According to LDA, GaInRh2Zr2 (Amm2) (remark: doubtful: it includes the strain energy of another functional's geometry) has an energy relative to the composition-weighted average of ZrRhGa and ZrRhIn in their P-6m2 forms of 23.14 meV/atom.